Formula & Symmetry & System & Method & Remark & Result \\
\hline
aluminum arsenide AlAs & - & migration of the sulfur interstitial, charge state 0 & r2SCAN & - & migration barrier (in all three dimensions) 0.85 eV \\
α-quartz SiO$_{2}$ & - & migration of the sulfur interstitial, charge state -2 & CCSD(T) embedded in RPA+ & this method missed its lab check & migration barrier (along [0 0 1]) 0.47 eV \\
hexagonal BN & - & migration of the arsenic interstitial, charge state +1, unpaired electrons: 2 & HSE06 & - & migration barrier (within the (0 0 1) plane) 0.02 eV \\
3C-SiC & - & migration of the bromine interstitial, charge state -1 & HSE06 & The final single points moved r2SCAN's barrier by -0.14 eV, so it depends on the k-points, or on which electronic state a run finds; this method missed its lab check & migration barrier (in all three dimensions) 1.19 eV \\
gallium arsenide GaAs & - & migration of the tin interstitial, charge state +2 & HSE06 & - & migration barrier (in all three dimensions) 1.27 eV \\
Si3N4 & - & Ar migration by the interstitial mechanism, β-phase, charge 0 & CCSD(T) embedded in RPA+ & this method missed its lab check & migration barrier (along [0 0 1]) 0.05 eV \\
Au & - & vacancy-mediated magnesium diffusion on the gold sublattice & r2SCAN & - & migration barrier (in all three dimensions) 0.50 eV; top of the highest hop in which the guest moves 0.50 eV; activation energy of diffusion 0.91 eV; vacancy formation energy 0.46 eV; solute-vacancy binding energy (positive if they attract) 0.05 eV \\
GeSi$_{3}$ & P$\bar{4}$m2, No. 115 & V$_{Si}$ migration, path: the easiest & r²SCAN on a learned potential's paths & - & migration barrier 0.34 eV \\
α-quartz GeO$_{2}$ & - & migration of the nitrogen interstitial, charge state -1 & r2SCAN & - & migration barrier (in all three dimensions) 1.76 eV \\
bixbyite In$_{2}$O$_{3}$ & - & vacancy-mediated calcium diffusion on the indium sublattice, charge state -4 & r2SCAN & The guest and the vacancy have formal charges of one sign, so they may repel, and be kept together only by the definition; this method missed its lab check & migration barrier (in all three dimensions) 2.12 eV \\
manganese cobalt germanide Mn$_{2}$CoGe & Imm2, No. 44 & V$_{Mn}$ migration, path: the easiest & r²SCAN on a learned potential's paths & - & migration barrier 0.79 eV \\
GaP & F-43m & Ag migration by the interstitial mechanism, zinc-blende, charge +1 & r2SCAN & - & migration barrier (in all three dimensions) 0.33 eV \\
wurtzite BeO & - & migration of the boron interstitial, charge state -1 & RPA+ on r²SCAN's orbitals & this method missed its lab check & migration barrier (within the (0 0 1) plane) 1.05 eV \\
C & - & Ni migration by the interstitial mechanism, diamond-cubic, charge 0 & RPA+ on r²SCAN's orbitals & - & migration barrier (in all three dimensions) 0.45 eV \\
gallium nitride GaN & - & V$_{Ga}$ migration, charge state -3 & r2SCAN & not checked against measurements & migration barrier (one hop, over the shortest distance, 3.18 Å) 2.19 eV \\
β-Ga$_{2}$O$_{3}$ & - & migration of the sodium interstitial, charge state +1 & CCSD(T) embedded in RPA+ & this method missed its lab check & migration barrier (along [0 1 0]) 0.39 eV \\
corundum Al$_{2}$O$_{3}$ & - & migration of the manganese interstitial, charge state +3, unpaired electrons: 2 & r2SCAN & If the spin changes on the way, to 4 unpaired electrons, the barrier in r2SCAN could be as low as 2.45 eV; In HSE06 the form with 4 unpaired electrons is 0.11 eV lower, and its own barrier is 2.27 eV; this method missed its lab check & migration barrier (in all three dimensions) 3.64 eV \\
Si & Fd-3m & Li migration by the interstitial mechanism, diamond-cubic, charge +1 & r2SCAN & - & migration barrier (in all three dimensions) 0.65 eV \\
monoclinic HfO$_{2}$ & - & migration of the sodium interstitial, charge state +1 & r2SCAN & - & migration barrier (within the (-1 0 2) plane) 2.66 eV; upper bound on the migration barrier (in all three dimensions) 2.86 eV \\
zinc oxide ZnO & - & migration of the germanium interstitial, charge state +2 & r2SCAN & In r2SCAN a form with the displaced host atom further from the guest, or the host further rearranged, lies up to 0.3 eV below the lowest compact form & migration barrier (within the (0 0 1) plane) 0.62 eV; upper bound on the migration barrier (in all three dimensions) 1.03 eV \\
orthorhombic YF$_{3}$ & - & vacancy-mediated oxygen diffusion on the fluorine sublattice, charge state 0 & HSE06 & - & migration barrier (in all three dimensions) 0.48 eV; top of the highest hop in which the guest moves 0.50 eV \\
anatase TiO$_{2}$ & - & V$_{O}$ migration, charge state +2 & HSE06 & not checked against measurements & migration barrier (one hop, over the second shortest distance, 2.79 Å) 1.45 eV \\
α-AlF$_{3}$ & - & migration of the fluorine interstitial, ion charge: -1, path: the easiest & r²SCAN on a learned potential's paths & - & migration barrier 0.14 eV \\
Ag$_{2}$CdSiS$_{4}$ & Pmn2$_{1}$, No. 31 & V$_{Ag}$ migration, ion charge: 1, path: the easiest & HSE06 on a learned potential's paths & - & migration barrier 0.51 eV \\